Calculated properties

PBEsol ΔSCF on r2SCAN+rVV10 geometries gives a Si atom (bonded to 3 Cl and Si) of intact adsorbed Si2Cl6 on amorphous HfO2 with 6.7 OH per nm² (coverage 0.84 per nm²) (remark: not checked against measurements; one small patch, and a learned potential made the glass; at best metastable, as a reacted form is lower) a Si 2p3/2 BE shift (reference: Si attached to Si and 3 Cl in Si2Cl6 vapor) of -2.69 eV.

r2SCAN ΔSCF on r2SCAN+rVV10 geometries gives a Si atom (in H8NSi3; bonded to 2 H and N, and to O of the surface) of reacted trisilylamine (split into H8NSi3 (on Cu and O) and H (on Cu)) on bare Cu2O(111) (coverage 0.81 per nm²) (remark: not checked against measurements; another termination may be more stable; the surface is metastable, as it has a lower form; other products may be lower) a Si 2p3/2 CLS (reference: Si bonded to 3 H and N in SiH3(NSi2H6) gas) of -0.43 eV, an initial-state component of the Si 2p3/2 core-level binding energy shift, referenced to Si bonded to 3 H and N in isolated gas-phase SiH3(NSi2H6) of 1.09 eV and a screening contribution to the Si 2p3/2 CLS relative to gas-phase SiH3(NSi2H6) (Si bonded to 3 H and N) of -1.52 eV.

PBEsol ΔSCF on r2SCAN+rVV10 geometries gives a Si atom (in H8NSi3; bonded to 3 H and N; Si-N 1.78 Å) of reacted trisilylamine (split into H8NSi3 (on Ga and O) and H (on Ga)) on clean β-Ga2O3(010) slab (surface concentration Γ = 0.73 nm⁻²) (remark: not checked against measurements; the surface is metastable, as it has a lower form; other products may be lower) a Si 2p3/2 CLS (reference: Si bonded to 3 H and N in SiH3(NSi2H6) gas) of 0.65 eV.

HSE06 ΔSCF on r2SCAN+rVV10 geometries gives a Si atom (in C3H9Si; bonded to 3 C, and to O of the surface) of reacted SiMe3Cl (split into C3H9Si (on O) and Cl (with no bond to the surface)) on OH-terminated amorphous Ta2O5 (4.7 OH nm⁻²) (surface concentration Γ = 0.79 nm⁻²) (remark: not checked against measurements; one small patch, and a learned potential made the glass; the surface is metastable, as it has a lower form; other products may be lower) a Si 2p3/2 XPS chemical shift vs. Si bonded to 3 C and one Cl in gas-phase TMCS of -1.92 eV.

PBEsol ΔSCF on r2SCAN+rVV10 geometries gives a Si atom (bonded to 3 Cl and Si, and to O of the surface) of intact adsorbed Si2Cl6 on bare m-ZrO2(-111) surface (surface concentration Γ = 0.75 nm⁻²) (remark: not checked against measurements; at best metastable, as a reacted form is lower) a Si 2p3/2 BE shift (reference: Si attached to Si and 3 Cl in Si2Cl6 vapor) of -1.65 eV.

r2SCAN ΔSCF on r2SCAN+rVV10 geometries predicts that a Si atom (in Cl5Si2; bonded to 2 Cl and Si, and to O of the surface) of the adsorbed product of the step O-H* + Si2Cl6 → O-Si(SiCl3)Cl2* + HCl (SiCl3 = trichlorosilyl) on α-quartz SiO2(0001) with 9.7 geminal silanols per nm² (coverage 0.70 per nm²) (remark: not checked against measurements; the product may have lower forms) has a Si 2p3/2 BE shift (reference: Si attached to Si and 3 Cl in Si2Cl6 vapor) of -0.61 eV, an initial-state Si 2p3/2 CLS vs. Si with 3 Cl and one Si as nearest neighbors in Si2Cl6 vapor of -0.09 eV and a relaxation contribution to the Si 2p3/2 chemical shift, referenced to silicon bonded to 3 Cl and one Si in the free Si2Cl6 molecule of -0.52 eV.

PBEsol ΔSCF on r2SCAN+rVV10 geometries predicts that a Si atom (in SiH; bonded to H, and to 3 O of the surface) of the adsorbed product of the step O-H* + (O)2SiHCl* → (O)3SiH* + HCl (earlier: SiHCl3 binds at O-H and loses Cl as HCl, then the grafted group loses Cl as HCl to another O-H) on hydroxylated α-Al2O3(0001), with 15.3 bridging OH per nm² (coverage 0.73 per nm²) (remark: not checked against measurements; the product may have lower forms) has a Si 2p3/2 core-level shift relative to Si bonded to H and 3 Cl in gas-phase SiHCl3 of -3.79 eV.

RPBE ΔSCF on r2SCAN+rVV10 geometries predicts that a Si atom (in C8H20N2Si; bonded to 2 N, and to O and 2 Ru of the surface) of reacted SiH2(NEt2)2 (split into C8H20N2Si (on O and Ru) and 2 × H (on Ru)) on Ru(0001), with a quarter layer of O in hcp hollows (2×2) (coverage 0.57 per nm²) (remark: not checked against measurements; other products may be lower) has a core-level Si 2p3/2 binding-energy shift (relative to Si bonded to 2 H and 2 N in gaseous SiH2(NEt2)2, after adding the adsorbate-free surface's work function) of -0.25 eV.

PBEsol ΔSCF on r2SCAN+rVV10 geometries predicts that a Si atom (bonded to 2 H and 2 N, and to O of the surface) of intact adsorbed SiH2(NEt2)2 on OH-terminated amorphous InGaZnO4 (6.9 OH nm⁻²) (surface concentration Γ = 0.43 nm⁻²) (remark: not checked against measurements; one small patch, and a learned potential made the glass; the surface is metastable, as it has a lower form; at best metastable, as a reacted form is lower; a bond of the surface opens) has a Si 2p3/2 XPS binding-energy shift referenced to Si bonded to 2 H and 2 N in gaseous H2Si[N(C2H5)2]2 of -0.86 eV.

HSE06 ΔSCF on r2SCAN+rVV10 geometries gives a Si atom (in C6H17N2Si; bonded to 2 C and 2 N, and to N of the surface) of reacted SiMe2(NMe2)2 (split into C6H17N2Si (on N and Si) and H (on N)) on clean β-Si3N4(0001) slab (surface concentration Γ = 0.67 nm⁻²) (remark: not checked against measurements; the surface is metastable, as it has a lower form; other products may be lower) a ΔBE(Si 2p3/2) relative to Si bound to 2 N and 2 C in BDMADMS vapor of 1.72 eV.

RPBE ΔSCF on r2SCAN+rVV10 geometries gives a Si atom (bonded to C and 3 Cl) of intact adsorbed Si(nPr)Cl3 on pristine W(110) (surface concentration Γ = 0.88 nm⁻²) (remark: not checked against measurements; at best metastable, as a reacted form is lower) a core-level Si 2p3/2 binding-energy shift (relative to Si bonded to C and 3 Cl in gaseous Si(nPr)Cl3, after adding the adsorbate-free surface's work function) of -1.39 eV.